Task: estimate the DFT-LDA result for ordered AlAs0.875Sb0.125 [R3].
Answer: theoretical energy band gap 0.15 eV

Q: What does HSE give for Au3Cd4 [I4/mmm] (at the lattice parameters of Au3Ag4)?
A: The theoretical energy band gap is 0.00 eV.

Q: What does r²SCAN give for Sc4InSeS2 [P2/m]?
A: The theoretical energy band gap is 0.00 eV.

Task: estimate the HSE06+D3 result for arsenous chloride [R-3] (at p = 6 GPa).
Answer: theoretical energy band gap 4.18 eV

Q: What does HSE give for HfZr3N4 [C2/m] (+1.5% uniaxial strain along [100])?
A: The theoretical energy band gap is 0.00 eV.

Q: What does HSE give for CoNi3Se4 [P-43m] (biaxial ε∥ = -0.5%, (110) plane) (remark: doubtful)?
A: The theoretical energy band gap is 0.00 eV.

Q: What does HSE give for AgCuSnTe3 [P21/m] (+1.6% strain applied along the [100] axis)?
A: The theoretical energy band gap is 0.00 eV.

Q: What does HSE give for HfZrTiSe6 [Cm]?
A: The theoretical energy band gap is 0.67 eV.

Q: What does HSEsol give for Ga2NSb [P3m1] (+3% [1-100]/[0001] shear strain)?
A: The theoretical energy band gap is 0.00 eV.

Task: estimate the DFT-LDA result for TaWMo2C4 [P3m1] (at 1.5 GPa).
Answer: theoretical energy band gap 0.00 eV

Q: What does HSE give for Cu5Ge [R32] (+0.75% uniaxial strain along [11-20])?
A: The theoretical energy band gap is 0.00 eV.

Task: estimate the N12-SX result for Se2S [P1] (biaxial ε∥ = -1.2%, (001) plane).
Answer: theoretical energy band gap 2.44 eV

Task: estimate the HSE result for Pb5CdSe3Te3 [P3m1] (biaxial ε∥ = -3%, (11-20) plane).
Answer: theoretical energy band gap 0.83 eV

Q: What does optB86b-vdW give for La5Nb2O12 [C2/m] (+2.25% uniaxial strain along [100])?
A: The theoretical energy band gap is 0.00 eV.

Q: What does HSE give for ZnIn4P4Se [R3m] (biaxial ε∥ = +0.8%, (0001) plane)?
A: The theoretical energy band gap is 1.37 eV.

Task: estimate the OFR2 result for CsCl-type RhIn (biaxial ε∥ = -0.5%, (110) plane).
Answer: theoretical energy band gap 0.00 eV